First-principles data

c-boron nitride, C on the B site neighboring Mg on the B site, charge -1, spin 1/2, about C1 symmetry, nucleus: B with 4 N at 1.50 to 1.58 Å, 2.36 Å from the atom with the most spin by HSE06 (remark: this charge is never the stable one) -> quadrupole coupling eQVzz/h of ¹¹B -0.42 MHz, field-gradient asymmetry η 0.59, net spin on the atom (in its Voronoi cell) 0.022 electrons, net s spin on the atom (in its PAW sphere) 0.005 electrons, net p spin on the atom (in its PAW sphere) 0.012 electrons